r2SCAN predicts that the Mn-Ni-Pd-Al compound MnNiPdAl (space group I4̄m2) has a manganese 3d occupation number per atom of 5.6, an occupied Mn 3d band center relative to the Fermi level of -3.12 eV, a nickel 3d occupation number per atom of 8.9, an occupied Ni 3d band center relative to the Fermi level of -2.24 eV, a palladium 4d occupation number per atom of 9.3 and an occupied Pd 4d band center relative to the Fermi level of -4.23 eV.
r2SCAN predicts that the platinum rhodium oxide PtRhO₄ (space group I4₁md) has a ⟨V_Bader⟩(Pt) of 12.1 Å^3, a ⟨V_Bader⟩(Rh) of 10.9 Å^3 and a ⟨V_Bader⟩(O) of 10.2 Å^3.
r²SCAN shifted to the HSE06 gap predicts that the sodium cerium cadmium oxide Na₂CeCdO₄ (space group P2/m) has a n (λ = 589 nm, E at 39° to c) of 1.88, an index of refraction for b-polarized light (589 nm) of 2.01 and a refractive index at 589 nm in a direction 20° from the a axis of 2.05.
r2SCAN gives the Ca-Mg-Pt compound CaMg₂Pt (space group Pnma) an optical reflectivity R at 450 nm of 58 %, an optical reflectivity R at 550 nm of 64 %, an optical reflectivity R at 633 nm of 68 % and an optical reflectivity R at 650 nm of 69 %.
r²SCAN shifted to the HSE06 gap with spin–orbit coupling predicts that the Cs-In-Bi compound Cs₃InBi₂ (space group Ibam) has a long-wavelength refractive index of 3.22, an electronic part of the relative permittivity (εel) of 10.4, a refractive index at a wavelength of 589 nm of 3.05, a long-wavelength birefringence of 0.354, an optical birefringence at 589 nm of 0.461 and a direct absorption onset at α = 1 μm⁻¹ of 0.51 eV.
r2SCAN predicts that CsCl-type FeV has an ε′(633 nm) of 3.5 and an imaginary part of the dielectric function at 633 nm of 16.
r2SCAN predicts that TaFe2 (space group P63/mmc) has a ⟨V_Bader⟩(Ta) of 15.3 Å^3 and a ⟨V_Bader⟩(Fe) of 12.6 Å^3.
r2SCAN gives Y3Ir2PtZn3 (space group P-62m) an E_form of -0.8 eV per atom.
r2SCAN gives LaCuO3 (space group R-3c) an elastic stiffness constant C11 of 255 GPa, an elastic stiffness constant C12 of 142 GPa, an elastic stiffness constant C13 of 125 GPa, an elastic stiffness constant C33 of 293 GPa, an elastic stiffness constant C44 of 80.8 GPa and an elastic stiffness constant C14 of 18.3 GPa.
r2SCAN gives the manganese phosphide Mn₃P₂ (space group Pnma) a nearest-neighbour bond length d(Mn–P) of 2.34 Å.
r2SCAN gives AuSn2S (space group R-3m) (remark: metallic, and in good metals electrons carry most of the heat) a bulk/shear modulus ratio of 2.81, a longitudinal wave velocity of 3.40 km s⁻¹, a shear wave velocity of 1.67 km s⁻¹, an average sound speed v_avg of 1.87 km s⁻¹, a θ_Debye of 197 K and a lower limit of lattice thermal conductivity of 0.46 W/m·K.
r2SCAN predicts that the Y-Ni-Zn compound YNi₂Zn₉ (space group I4₁/amd) has an E_form of -0.3 eV per atom.